PET-OMAD-S (machine-learned potential) gives orthorhombic Y<sub>2</sub>GeAs in Cmcm (remark: without LO-TO splitting) a highest zone-center phonon of 233 cm⁻¹.
MACE-MPA-0 (machine-learned potential) gives the (11-20) rhombohedral Mn<sub>3</sub>Fe<sub>4</sub> surface in R3m (6.1 Å slab) (remark: not the ground state) a surface energy of 2.80 J/m².
MS-PBEl predicts that rhombohedral ScCuAg<sub>4</sub> in R3m has a density of states within about 0.4 eV of the Fermi level of 0.523 states/eV per atom.
r2SCAN+SOC predicts that the (10-11) rhombohedral Au<sub>2</sub>AgZn<sub>4</sub> surface in R-3m (3.7 Å slab) (remark: doubtful: it includes the strain energy of another functional's geometry) has a surface energy of 0.97 J/m².
r²SCAN gives the (010) surface of ScTi2N2 in Immm (10.3 Å film) a density of states within about 0.2 eV of the Fermi level of 0.602 states/eV per atom.
r²SCAN gives tetragonal TiTa<sub>8</sub> in I4/mmm a calculated band gap of 0.00 eV.
HSEsol predicts that the (110) tetragonal Fe<sub>3</sub>PtNi<sub>2</sub> surface in P4/mmm (3.6 Å slab) has a calculated band gap of 0.00 eV.
r²SCAN predicts that a neutral nitrogen monovacancy (V<sub>N</sub>) in tetragonal Mn<sub>6</sub>ZnGeN<sub>2</sub> in P4/mmm (40-site supercell) has a density of states within about 0.4 eV of the Fermi level of 0.509 states/eV per atom, a spin polarisation near the Fermi level of -42.10 %, a net spin moment of the cell of 83.39 μB and a largest spin moment on one atom of 3.453 μB.
vdW-DF-C09 gives a neutral aluminum monovacancy (V<sub>Al</sub>) (next to 1 As and 3 Sb) in trigonal In<sub>3</sub>Al<sub>3</sub>As<sub>5</sub>Sb in P3m1 (36-atom supercell, referenced to the pure elements) (remark: doubtful: it includes the strain energy of another functional's geometry) a formation energy of 2.19 eV.
optB88-vdW gives the (110) cubic IrIn<sub>2</sub> surface in Fm-3m (6.7 Å slab) (remark: doubtful) a density of states within about 0.2 eV of the Fermi level of 0.500 states/eV per atom.
GW (G0W0 from r2SCAN) predicts that InAlGa3Sb5 in Cm has a median energy of the optical transitions of 3.970 eV.
HISS gives the (010) surface of Ca2Pt2In in C2/c (5.6 Å film) (remark: doubtful: it includes the strain energy of another functional's geometry) a surface energy of 0.92 J/m².
AM05 predicts that cubic Ti<sub>3</sub>NbCo<sub>8</sub>Al<sub>4</sub> in Pm-3m (remark: doubtful: it includes the strain energy of another functional's geometry) has an energy of mixing from TiCo2Al and NbCo2Al in the Fm-3m structure of 1.658 meV/atom.
r2SCAN+SOC predicts that neutral antisite niobium on the zinc sublattice (Nb<sub>Zn</sub>) in hexagonal Nb<sub>4</sub>ZnC<sub>2</sub>P in P-6m2 (32-site supercell) has a density of states within about 0.4 eV of the Fermi level of 0.368 states/eV per atom.
GGA-PBEsol predicts that monoclinic Co<sub>3</sub>CuNi<sub>4</sub> in P2/m has a density of 9.387 g/cm³, a mean distance to the nearest neighbour of 2.424 Å, a lattice constant a of 4.913 Å, a lattice constant b of 3.483 Å, a lattice constant c of 5.457 Å and a β of the conventional cell of 115.8 °.
r²SCAN gives the (311) surface of AuIn2 in Fm-3m (7.9 Å film) a work function of 4.30 eV.
r²SCAN predicts that a neutral indium monovacancy (V<sub>In</sub>) (site 2 of 2) in tetragonal PtPd<sub>12</sub>In<sub>3</sub> in P4/mmm (32-atom supercell, referenced to the pure elements) has a formation energy of 3.54 eV.
HSEsol gives the (101) surface of AgCu9 in P4/mmm (10.2 Å film) a work function of 4.37 eV.
GGA-PBEsol gives the (10-10) trigonal Rh<sub>2</sub>Ni surface in P-3m1 (6.8 Å slab) a density of states within about 0.2 eV of the Fermi level of 1.853 states/eV per atom, a spin polarisation near the Fermi level of -17.75 % and a largest spin moment on one atom of 0.741 μB.
r2SCAN+rVV10 predicts that zirconium at the vanadium position (Zr<sub>V</sub>) (site 2 of 3) in trigonal Ba<sub>5</sub>V<sub>5</sub>O<sub>14</sub> in P-3m1 (1/5 substitution) has a density of states within about 0.4 eV of the Fermi level of 0.287 states/eV per atom, a spin polarisation near the Fermi level of 95.46 %, a net spin moment of the cell of 6 μB and a largest spin moment on one atom of 1.757 μB.
r²SCAN gives a neutral La vacancy in RbLaS2 in R-3m (28-atom cell) a mean outward shift of the defect site's first shell of neighbours of 0.186 Å and a largest shift of a host atom of 0.194 Å.
GGA-PBEsol gives the (100) surface of Mn2Ge in I4/mmm (8.8 Å film) a density of states within about 0.2 eV of the Fermi level of 0.818 states/eV per atom, a spin polarisation near the Fermi level of 3.90 % and a largest spin moment on one atom of 3.297 μB.
SevenNet-l3i5 (machine-learned potential) predicts that the (101) tetragonal Sr<sub>3</sub>Ga<sub>2</sub>O<sub>6</sub> surface in I4/mmm (3.8 Å slab) has a surface energy of 0.73 J/m².
GGA-PBEsol gives neutral hydrogen at an interstitial site (H<sub>i</sub>) in tetragonal WMn<sub>2</sub>Pt<sub>9</sub> in P4/mmm (24-atom supercell, referenced to the pure elements) a formation energy of 0.32 eV.
r²SCAN gives monoclinic Mg<sub>2</sub>Nb<sub>2</sub>O<sub>7</sub> in C2/m a calculated band gap of 3.90 eV.
HSE predicts that orthorhombic SiSO in I2<sub>1</sub>2<sub>1</sub>2<sub>1</sub> has a density of 2.247 g/cm³, a mean distance to the nearest neighbour of 1.792 Å, a lattice constant a of 4.802 Å, a lattice constant b of 5.715 Å, a lattice constant c of 8.202 Å and a mean distance from S to its 2 nearest neighbours of 2.112 Å.
r²SCAN gives trigonal Nb<sub>2</sub>MoAlC<sub>2</sub> in P3m1 a density of states within about 0.4 eV of the Fermi level of 0.459 states/eV per atom.
r²SCAN predicts that a (001) film of Ba4PbAt4 (about 11 Å thick (on the ordered crystal's own axes)) has an electron affinity of 2.67 eV.
GGA-PBEsol predicts that tetragonal AuCu<sub>2</sub>GaTe<sub>4</sub> in I-42m has a density of states within about 0.4 eV of the Fermi level of 0.514 states/eV per atom.
GGA-PBEsol predicts that lead at the tin position (Pb<sub>Sn</sub>) (next to 3 Ge and 1 Si) in monoclinic ordered Sn<sub>0.125</sub>Ge<sub>0.4375</sub>Si<sub>0.4375</sub> in Pm (1/4 substitution) has a substitution energy of 0.72 eV.
HSE gives the (311) cubic TaW surface in Fd-3m (7.7 Å slab) a density of states within about 0.2 eV of the Fermi level of 0.725 states/eV per atom.
r2SCAN+rVV10 gives platinum at the germanium position (Pt<sub>Ge</sub>) in rhombohedral GeSb<sub>2</sub>Te<sub>4</sub> in R3m (1/4 substitution) (remark: doubtful) a net spin moment of the cell of 1.999 μB and a largest spin moment on one atom of 0.426 μB.